Simulation summary

With ωB97M-V//ωB97X-D3(BJ), we obtain for the gas-phase protolysis WO(NH2)3Cl + NH3 → WO(NH2)4 + HCl (remark: this method missed its lab check on activation energies; the saddle lies below the separated products) an enthalpy barrier at 298 K with respect to the free reactants on the singlet potential energy surface of 67.6 kJ/mol. Calculations on an O atom (bonded to 1 Ga and 3 Zn; 3.84 Å from the defect) at interstitial H (charge +1; as a hydroxyl; nearest metals Ga at 2.3 Å, Zn at 2.4 Å, Zn at 2.5 Å, Ga at 2.7 Å and Ga at 2.8 Å) in amorphous GaZnO_x (Ga/Zn = 1/1) with r2SCAN meta-GGA (remark: not checked against measurements; a learned potential made the glass; without the cell's charged background, about 0.2 eV higher per unit of positive charge; with the core hole its sign may differ) yield an initial-state chemical shift of the O 1s binding energy from its mean in the defect-free film of 0.53 eV and an O 1s BE shift (initial state only, same atom, defective minus pristine) of 0.07 eV. Calculations on the reaction 3/2 Ti(N(CH3)2)2Cl2(g) + 5 Al(C2H5)3(g) → TiAl(s) + 3 Al(N(CH3)2)(C2H5)2(g) + Al(C2H5)2Cl(g) + 1/2 TiCl4(g) + 7/2 C2H4(g) + 7/2 C2H6(g) with optB88-vdW//rev-vdW-DF2 (remark: this method missed its lab check, putting depositions too far uphill) yield a ΔEel for the reaction of 0.77 eV, a ΔG at 200 °C with each gas at 1 bar of -2.11 eV, a ΔG at 300 °C with each gas at 1 bar of -2.68 eV and a ΔG at 400 °C with each gas at 1 bar of -3.23 eV. Calculations on the Ru(0001)/w-AlN(0001)/Ru(0001) junction in short circuit (8 cation planes thick, hcp Ru strained to fit the film, abrupt single-domain model, with 1/3 H added for each outermost cation at its top interface) with PBEsol on r2SCAN+rVV10 geometries (remark: not checked against measurements; sensitive to the k-mesh; such voltages were far off in lab checks, mostly with the wrong sign) yield a Vbi at D = 0 (top electron barrier minus bottom) of -0.01 V. Calculations on amorphous-phase CoSi (melt-quench structure, FM start, frozen ions, spin-up and spin-down conductivities added) with LDA + Kubo-Greenwood on PBEsol geometries (remark: the same calculation in PBEsol missed its lab check on glasses; spin mixing could raise it; the true value may be far higher, owing to localization; a learned potential made the glass) yield a residual resistivity of 275 micro-ohm cm. Calculations on an O atom (bonded to 3 In; 3.08 Å from the defect) at an O vacancy with one H 3.7 Å away (charge -1; as H on metal; the missing O was bonded to 4 In; the metals nearest to the vacant site are Ga at 1.7 Å, In at 1.7 Å, In at 1.8 Å, In at 3.2 Å and Zn at 3.6 Å) in amorphous oxide with a metal composition of In:Ga:Zn = 4:1:1 with r2SCAN meta-GGA (remark: not checked against measurements; a learned potential made the glass; it may ionize in a larger cell; metals trap two of the electrons, and in HSE06 such forms are almost never as stable as charge +1; without the cell's charged background, about 0.2 eV higher per unit of positive charge; with the core hole its sign may differ) yield an initial-state chemical shift of the O 1s binding energy from its mean in the defect-free film of 0.29 eV and an O 1s BE shift (initial state only, same atom, defective minus pristine) of 0.06 eV. Calculations on the wet-chemical oxidation of the Ge-Ge bond in a GeH(OH)2-GeH3 cluster representing germanium by aqueous ClO⁻ (with 3 extra water molecules treated explicitly, 1 mol L⁻¹ etchant, oxidation via a multistep mechanism) with PBE0-D3(BJ)/SMD//B3LYP-D4 (remark: this method missed its lab check; the change with temperature is unreliable; only the oxidant's O transfer was searched, and its Cl transfer may be much faster; ωB97M-V's barriers for Ge and SiGe are far above those from measured etch rates) yield a log10 of the pseudo-first-order Eyring rate constant per bond in s⁻¹ at 80 °C and 1 mol/L etchant of 0.4. Calculations on the gas-phase reaction Ga(C2H5)(CH3O)2 + CH3OH → Ga(CH3O)3 + C2H6 with r2SCAN-D4//ωB97X-D3(BJ) yield a ΔH_rxn at 298 K of -60.0 kJ/mol. With TASK, we obtain for a Si vacancy with added 4 H near the interface of amorphous SiO2 on amorphous InGaZnO4 (1.8 Å into the amorphous SiO2 from interface 1) (remark: one site in one model; one charge is only metastable; includes a wider rearrangement of the stack; the same calculation in HSE06 missed its lab check) a Fermi level above the amorphous InGaZnO4 VBM at which charge states +2 and +1 have equal formation energy of -0.79 eV. Calculations on one Ar atom in amorphous ZrSiO4 (at one cell's bottleneck, in a ring of 3 Zr, 4 Si and 7 O atoms, centred 1.46 Å from the nearest atom of the undisturbed glass, closest contact Ar to O 2.47 Å) with r2SCAN+rVV10 (remark: not checked against measurements; a learned potential made the glass; bonds of the glass change) yield a bottleneck energy of the easiest permeation path through the glass, relative to the permeant in vacuum of 2.96 eV, an Ea for diffusion (highest transition state on the easiest route through the glass vs. the most stable site) of 3.08 eV and a permeation-barrier zero-point correction ΔE_ZPE of 0.03 eV. Calculations on gaseous Mn(SiH3)(CO)5 (name: pentacarbonyl(silyl)manganese) with binary-encounter-Bethe (BEB) theory on G0W0 levels//ωB97X-D3(BJ) (remark: not checked against measurements) yield a peak total electron-impact ionisation cross-section of 22.7 Å² and an electron energy at the peak of the ionisation cross section of 88 eV. With PBE0-D3(BJ)/SMD//B3LYP-D4, we obtain for H3O⁺-assisted Si–O bond scission by HF in the gallium silicate cluster SiF3-OGa(OH)2(H2O) in water (explicit solvation by 3 extra waters, 1 molar etchant in preassociated form, associative channel) (remark: this method missed its lab check; the change with temperature is unreliable; the metal has fewer neighbors than in many solids, so may react far more easily than its film; the metal may hold too few waters; forms with a further bridge, which can be much lower, were left out) a log10 of the reaction rate per bond in 1/s from the Eyring equation at 80 °C with the preassociated etchant complex at 1 M of 6.9.